First-principles data

[LAK] ordered InSe0.5S0.5, two-dimensional crystal, in-plane strain: -2%, biaxial: calculated minimum vertical band gap = 2.624 eV
[GGA-PBE] CoPd2Au2Cu (space group Pm), -2% biaxial strain in the (001) plane: maximum first-shell bond length around palladium = 2.926 Å, strain perpendicular to the (001) plane = 1.808 %